Simulation summary

Compound & Symmetry & System & Functional & Remark & Result \\
\hline
Cd$_{2}$ZnSeTe$_{2}$ & Imm2 & - & optB88-vdW & - & cell volume per atom 31 A^3/atom \\
Ga2AlP2As & P-3m1 & at 1.5 GPa & r2SCAN & without LO-TO splitting & highest Γ-point phonon frequency 290 cm-1 \\
FrCs$_{3}$Pt$_{2}$H$_{4}$ & Amm2 & - & MS2 & - & E$_{f}$ -0.2 eV/atom \\
CuPdAs & P4/nmm & - & PET-MAD-S 1.6 (machine-learned potential) & without LO-TO splitting & highest Γ-point phonon frequency 204 cm-1 \\
BaMgAg$_{2}$Al$_{2}$ & P$\bar{3}$m1 & - & HISS+SOC & - & calculated band gap 0.0 eV \\
C$_{5}$H$_{3}$ClN$_{2}$O$_{2}$ & P1 & at 4 GPa & r2SCAN+D3(BJ) & - & longest H–neighbour distance in the first coordination sphere 1.082 angstrom; relative change in volume ΔV/V$_{0}$ -15.12 % \\
RbMg$_{4}$Sb$_{3}$ & P4/mmm & - & WC & - & cell volume per atom 31 A^3/atom \\
Ti$_{3}$MoAl$_{2}$ & P$\bar{3}$m1 & - & EAM (force field) & - & Voigt–Reuss–Hill shear modulus 30.73 GPa; VRH Young's modulus 83.89 GPa; c$_{11}$ 165.7 GPa; c$_{12}$ 79.53 GPa; c$_{13}$ 64.55 GPa; c$_{33}$ 184.5 GPa \\
Na$_{2}$HfTeO$_{6}$ & R$\bar{3}$ & - & MACE-MPA-0 (machine-learned potential) & - & E$_{f}$ -2.2 eV/atom \\
Ta$_{3}$TiCN$_{3}$ & P4mm & - & r2SCAN & - & cell volume per atom 11 A^3/atom \\
CaPb$_{3}$F$_{8}$ & Pm$\bar{3}$m & - & r2SCAN & doubtful & harmonic average of the effective mass of holes over crystal directions 2.458 m_e \\
TaSiP$_{2}$ & Amm2 & - & PBEsol & - & density 7.341 g/cm3; mean nearest-neighbour (NN) spacing 2.379 angstrom; unit-cell parameter a 3.412 angstrom; b lattice parameter 3.373 angstrom; unit cell dimension c 10.65 angstrom; average Ta-site bond length (9 nearest neighbors) 2.692 angstrom \\